Zr$_5$Te$_6$ (P$\bar{3}$m1), Zr 3d XPS peak, reference: zirconium, in space group 194 by r2SCAN => binding energy relative to the Fermi level 179.47 eV, XPS chemical shift 0.67 eV, core-level binding energy shift due to initial-state effects 0.88 eV, final-state contribution to the core-level shift -0.21 eV
tetragonal WSi2 (I4/mmm), W 4f7/2 core level by HSE06 (remark: The crystal has few states at the Fermi level, so the lifted electron may raise that level in the supercell, and the energy with it. In r2SCAN such crystals' lines lay up to 0.8 eV above those with the electron taken out) => binding energy relative to the Fermi level 31.27 eV
L12 Pt$_3$Ga, Pt 4f XPS peak, reference: platinum, in space group 225 by r2SCAN => binding energy relative to the Fermi level 71.39 eV, XPS chemical shift 0.32 eV, core-level binding energy shift due to initial-state effects -0.08 eV, final-state contribution to the core-level shift 0.39 eV
pyrochlore Ca$_2$Ir$_2$O$_7$, O 1s XPS peak, reference: IrO2, in space group 136 by r2SCAN => binding energy relative to the Fermi level 528.33 eV, XPS chemical shift -1.67 eV, core-level binding energy shift due to initial-state effects -1.76 eV, final-state contribution to the core-level shift 0.09 eV
BaIr$_2$B$_2$ (I4/mmm), Ba 3d5/2 XPS peak by HSE06 => binding energy relative to the Fermi level 775.71 eV
rock salt TiN, Ti 2p XPS peak, reference: titanium, in space group 194 by r2SCAN => binding energy relative to the Fermi level 454.76 eV, XPS chemical shift 0.96 eV, core-level binding energy shift due to initial-state effects 1.05 eV, final-state contribution to the core-level shift -0.10 eV
Ti2AlC (R3m), C 1s core level by HSE06 => binding energy relative to the Fermi level 281.48 eV
TbOs$_2$Si$_2$ (I4/mmm), Si 2p3/2 XPS peak by HSE06 => binding energy relative to the Fermi level 98.61 eV
Ni3In (P63/mmc), Ni 2p core level, reference: NiAl, in space group 221 by r2SCAN => binding energy relative to the Fermi level 851.93 eV, XPS chemical shift -0.87 eV, core-level binding energy shift due to initial-state effects -0.47 eV, final-state contribution to the core-level shift -0.40 eV
A15 Mo$_3$Ir, Ir 4f XPS peak, reference: iridium, in space group 225 by r2SCAN => binding energy relative to the Fermi level 60.49 eV, XPS chemical shift -0.31 eV, core-level binding energy shift due to initial-state effects -0.29 eV, final-state contribution to the core-level shift -0.02 eV
C15 CaPd$_2$, Ca 2p XPS peak, reference: calcium, in space group 225 by r2SCAN => binding energy relative to the Fermi level 345.69 eV, XPS chemical shift -0.51 eV, core-level binding energy shift due to initial-state effects -1.10 eV, final-state contribution to the core-level shift 0.59 eV
ordered TiGe$_{0.5}$Si$_{1.5}$ (C222$_1$), Ge 3d5/2 XPS peak by HSE06 => binding energy relative to the Fermi level 28.66 eV
rock-salt YP (Fm-3m), Y 3d core level, reference: yttrium, in space group 194 by r2SCAN => binding energy relative to the Fermi level 156.11 eV, XPS chemical shift 0.31 eV, core-level binding energy shift due to initial-state effects -0.48 eV, final-state contribution to the core-level shift 0.79 eV
L12 TaRh$_3$ (Pm$\bar{3}$m), Rh 3d XPS peak, reference: rhodium, in space group 225 by r2SCAN => binding energy relative to the Fermi level 307.20 eV, XPS chemical shift 0.00 eV, core-level binding energy shift due to initial-state effects -0.20 eV, final-state contribution to the core-level shift 0.20 eV
A15 Mo$_3$Ge (Pm$\bar{3}$n), Mo 3d XPS peak, reference: molybdenum, in space group 229 by r2SCAN => binding energy relative to the Fermi level 227.75 eV, XPS chemical shift -0.15 eV, core-level binding energy shift due to initial-state effects -0.02 eV, final-state contribution to the core-level shift -0.13 eV
tetragonal Pt$_2$Si, Pt 4f XPS peak, reference: platinum, in space group 225 by r2SCAN => binding energy relative to the Fermi level 72.43 eV, XPS chemical shift 1.36 eV, core-level binding energy shift due to initial-state effects 0.76 eV, final-state contribution to the core-level shift 0.60 eV
Zr$_2$Te (Pnma), Zr 3d XPS peak, reference: zirconium, in space group 194 by r2SCAN => binding energy relative to the Fermi level 179.11 eV, XPS chemical shift 0.31 eV, core-level binding energy shift due to initial-state effects 0.38 eV, final-state contribution to the core-level shift -0.07 eV
RuAl$_6$ (Cmcm), Al 2p XPS peak, reference: aluminium, in space group 225 by r2SCAN => binding energy relative to the Fermi level 72.83 eV, XPS chemical shift 0.13 eV, core-level binding energy shift due to initial-state effects -0.04 eV, final-state contribution to the core-level shift 0.17 eV
MnRh$_4$Zn$_5$ (C2/m), Zn 2p XPS peak, reference: zinc, in space group 194 by r2SCAN => binding energy relative to the Fermi level 1021.11 eV, XPS chemical shift -0.69 eV, core-level binding energy shift due to initial-state effects -0.80 eV, final-state contribution to the core-level shift 0.11 eV
Zr3Zn3N (Fd-3m), Zn 2p core level, reference: zinc, in space group 194 by r2SCAN => binding energy relative to the Fermi level 1021.23 eV, XPS chemical shift -0.57 eV, core-level binding energy shift due to initial-state effects -0.36 eV, final-state contribution to the core-level shift -0.21 eV
Y$_5$Pt$_2$In$_4$ (Pbam), In 3d XPS peak, reference: indium, in space group 139 by r2SCAN => binding energy relative to the Fermi level 443.52 eV, XPS chemical shift -0.38 eV, core-level binding energy shift due to initial-state effects -0.34 eV, final-state contribution to the core-level shift -0.04 eV
D011 NiAl$_3$, Al 2p3/2 XPS peak by HSE06 => binding energy relative to the Fermi level 72.72 eV
MoPt2-type VPt2 (Immm), Pt 4f core level, reference: platinum, in space group 225 by r2SCAN => binding energy relative to the Fermi level 71.67 eV, XPS chemical shift 0.60 eV, core-level binding energy shift due to initial-state effects 0.17 eV, final-state contribution to the core-level shift 0.43 eV
Ta$_3$Al$_2$C (P4$_1$32), C 1s XPS peak by HSE06 => binding energy relative to the Fermi level 282.29 eV